Calculated properties

Q: What does PET-OMat-S (machine-learned potential) give for LiZn$_{2}$ScSe$_{4}$ (I-42m, No. 121) (at 0.5 GPa)?
A: The lowest zone-center optical phonon frequency (negative if imaginary) is 66.48 1/cm.

Task: estimate the r²SCAN result for Ti$_{4}$ZnCoN$_{2}$ (Amm2, No. 38) (+2.4% biaxial strain in the (010) plane).
Answer: lowest zone-center optical phonon frequency (negative if imaginary) -58.08 1/cm

Q: What does GGA-PBEsol give for InSbSe2 (P4/mmm)?
A: The lowest zone-center optical phonon frequency (negative if imaginary) is 50.48 1/cm.

Q: What does LDA give for Sr$_{2}$Se$_{3}$ (I4$_{1}$md, No. 109)?
A: The lowest zone-center optical phonon frequency (negative if imaginary) is 13.61 1/cm.

Q: What does GAM give for PbPdPt2O6 (Cmmm)?
A: The lowest zone-center optical phonon frequency (negative if imaginary) is 71.10 1/cm.

Q: What does HSE06 give for Ba$_{2}$AgCuS$_{4}$ (C2/m, No. 12) (on the lattice of Sr2AgCuS4)?
A: The lowest zone-center optical phonon frequency (negative if imaginary) is -55.89 1/cm.

Q: What does PET-MAD-S 1.6+D3(BJ) (machine-learned potential) give for PSe$_{2}$S$_{3}$F (P1, No. 1)?
A: The lowest zone-center optical phonon frequency (negative if imaginary) is 22.49 1/cm.

Task: estimate the MACE-MPA-0 (machine-learned potential) result for B4NPAs2 (Pm).
Answer: lowest zone-center optical phonon frequency (negative if imaginary) 144.2 1/cm

Task: estimate the SevenNet-l3i5 (machine-learned potential) result for delta-AuSn (P6$_{3}$/mmc, No. 194) (+2% uniaxial strain along [1-100]).
Answer: lowest zone-center optical phonon frequency (negative if imaginary) 35.16 1/cm

Q: What does MACE-MPA-0 (machine-learned potential) give for GaAlNP (Pmn21)?
A: The lowest zone-center optical phonon frequency (negative if imaginary) is 103.8 1/cm.

Task: estimate the rVV10 result for CoPtSe$_{4}$ (P2/m, No. 10).
Answer: lowest zone-center optical phonon frequency (negative if imaginary) 105.5 1/cm

Q: What does GGA-PBEsol give for WAlO4 (C2/m) (+4.5% shear strain between [100] and [010])?
A: The lowest zone-center optical phonon frequency (negative if imaginary) is 153.7 1/cm.

Q: What does HSE06 give for WCr2 (Fd-3m)?
A: The lowest zone-center optical phonon frequency (negative if imaginary) is 101.9 1/cm.

Q: What does PET-OMat-S (machine-learned potential) give for Cu8Co (I4/mmm)?
A: The lowest zone-center optical phonon frequency (negative if imaginary) is 145.9 1/cm.

Q: What does GGA-PBEsol give for V3B4 (Immm) (on the lattice of Mo3B4)?
A: The lowest zone-center optical phonon frequency (negative if imaginary) is 210.1 1/cm.

Q: What does GGA-PBEsol give for RbKZn$_{2}$Sb$_{2}$ (P-3m1, No. 164)?
A: The lowest zone-center optical phonon frequency (negative if imaginary) is 34.85 1/cm, the average κ$_{L}$ at 300 K is 2.276 W/m-K, the κ$_{L}$ (⊥ c, 300 K) is 3.035 W/m-K, the κ$_{ph}$ ∥ c at 300 K is 0.759 W/m-K and the average κ$_{L}$ at 300 K (isotopically pure) is 2.317 W/m-K.

Q: What does SevenNet-0 (machine-learned potential) give for SrMgAu$_{2}$Ga$_{2}$ (P-3m1, No. 164)?
A: The lowest zone-center optical phonon frequency (negative if imaginary) is 35.01 1/cm.

Q: What does GGA-PBEsol give for LaNiGa (P-6m2, No. 187)?
A: The lowest zone-center optical phonon frequency (negative if imaginary) is 112.4 1/cm.

Task: estimate the SevenNet-l3i5 (machine-learned potential) result for BaAuCuZn (R3m, No. 160).
Answer: lowest zone-center optical phonon frequency (negative if imaginary) 49.32 1/cm

Q: What does r²SCAN give for Bi2S3 (R-3c) (+1.6% uniaxial strain along [0001])?
A: The lowest zone-center optical phonon frequency (negative if imaginary) is 37.38 1/cm.

Task: estimate the PET-MAD-S 1.6+D3(BJ) (machine-learned potential) result for BiSbTe2S (P2/m).
Answer: lowest zone-center optical phonon frequency (negative if imaginary) 39.35 1/cm

Task: estimate the HSE06 result for Al2In2N2PAs (Pmm2) (+1% biaxial strain in the (100) plane).
Answer: lowest zone-center optical phonon frequency (negative if imaginary) 87.98 1/cm

Q: What does r²SCAN+D3(BJ) give for Rb$_{2}$CdI$_{3}$Cl (Immm, No. 71)?
A: The lowest zone-center optical phonon frequency (negative if imaginary) is 18.83 1/cm, the direction-averaged optical dielectric constant is 3.360 and the isotropically averaged refractive index n(λ → ∞) is 1.833.

Task: estimate the PET-OMAD-S (machine-learned potential) result for Cd$_{4}$S$_{3}$Te (Cm, No. 8) (-1.5% uniaxial strain along [100]).
Answer: lowest zone-center optical phonon frequency (negative if imaginary) 14.99 1/cm